First-principles data

Formula	Symmetry	Case	experiment	Functional	Remark	E_vac − EF [eV]
PbSnSe3	No. 156	sheet, 2-layer stack	-	rev-vdW-DF2	doubtful	5.86
CuSn4(110) slab	No. 68	t_film = 8.3 Å	-	PBE	-	4.02
MgCd3O4	Amm2	(010) surface, 4.3 Å film	-	r2SCAN+D3(BJ)	-	5.42
rock-salt ZrN	Fm-3m	(001) surface, 9.2 Å film	ZrN (Fm-3m): work function 3.9 eV	PBE	-	2.11
Fe4Co(001) slab	No. 15	t_film = 6.6 Å	-	PBEsol	doubtful	4.62
B2 CoFe(110) slab	-	t_film = 11.9 Å	-	LDA	-	4.87
6R-CaGe2(11-20) slab	-	t_film = 8.0 Å	-	PBE	doubtful	3.64
ordered SnS1.5Se0.5	-	point defect Sb_Sn (next to 5 S and 1 Se) in a sheet, 1 of 12 replaced	-	LDA	-	5.72